DFT results

PET-OMat-S (machine-learned potential) predicts that Ag2In3 (space group P4/mbm) (remark: without LO-TO splitting) has a maximum zone-center phonon frequency (no LO-TO splitting) of 129 cm^-1. DFT-LDA predicts that the (100) surface of CrAsTe (space group Pca21) (9.4 Å film) (remark: doubtful: it includes the strain energy of another functional's geometry) has a specific surface energy of 0.86 J/m2. DFT (r2SCAN) gives RhCo3Pt2 (space group P-3m1) a near-Fermi-level density of states (DOS, window half-width ≈ 0.2 eV) of 1.028 states/eV per atom, a near-EF spin polarization of -66.74 % and a largest on-site spin moment of 2.108 μB. MS0 gives Sr(i)^× in rock-salt SrS (space group Fm-3m) (S-rich limit, 32-atom supercell) (remark: doubtful: it includes the strain energy of another functional's geometry) a defect formation enthalpy ΔHf of 10.02 eV. GAM predicts that W substituting for Ta (site 4 of 4) in Ta4Cr2C3 (space group P3m1) (1 in 16) (remark: doubtful: it includes the strain energy of another functional's geometry) has an energy of substitution of 0.66 eV. hybrid DFT (HSE06) gives a (0001) film of Ag3Ga2 (about 11 Å thick, with In for the outermost Ga) a vacuum work function of 3.85 eV. BEEF-vdW gives LiAuS2 (space group C2/m) (remark: doubtful: the gap is so narrow that the bands may be crossed or inverted) a calculated lowest direct band-gap energy E_dir of 0.823 eV. DFT (r2SCAN) predicts that v(Ge)^× (site 1 of 4) in Ba3Ge4 (space group Cmmm) (Ba-rich limit, 28-atom supercell) (remark: doubtful: it includes the strain energy of another functional's geometry) has a defect formation enthalpy ΔHf of 0.01 eV. hybrid DFT (HSE06) predicts that the (001) surface of Li9BiSb2 (space group Immm) (13.9 Å film) has an EA of 2.65 eV. MS1 predicts that PdPt3Ni6 (space group Pm) (remark: doubtful: it includes the strain energy of another functional's geometry) has a Pt2Ni3–Pd2Ni3 mixing energy (Pm endmembers as reference) of -11.01 meV per atom. hybrid DFT (HSE06) gives v(S)^× (site 1 of 2) in TiMo3S2Te6 (space group P3m1) (36-atom cell, chemical potentials of the pure elements) (remark: doubtful: it includes the strain energy of another functional's geometry) a defect formation enthalpy ΔHf of 2.88 eV. DFT (r2SCAN) gives Sn2AsTe(11-20) surface (space group R-3m) (6.3 Å thick layer) a near-Fermi-level density of states (DOS, window half-width ≈ 0.2 eV) of 0.366 states/eV per atom. hybrid DFT (HSE06) predicts that a sheet of SnZnSSe has a calculated maximum bandgap in the neighbourhood of the Fermi energy of 2.539 eV and a calculated energy of the lowest unoccupied state relative to the highest occupied state of 2.539 eV. EAM (force field) gives FeCoPt2 (space group Cm) a polycrystalline shear modulus in the Voigt-Reuss-Hill approximation of 57.37 GPa, a VRH Young's modulus of 158.5 GPa, a Poisson's ratio from the Hill-averaged bulk and shear moduli of 0.381, a vL (polycrystal) of 4.269 km s⁻¹, a transverse acoustic velocity vT in polycrystalline form of 1.870 km s⁻¹ and a Debye characteristic temperature from elastic data of 268.9 K. DFT (PBEsol) predicts that CuMoO4(110) surface (space group Cmcm) (9.6 Å thick layer) has a specific surface energy of 1.98 J/m2. WC predicts that RbK2PtO4(100) surface (space group I-4m2) (6.3 Å thick layer) has a vacuum work function of 3.73 eV.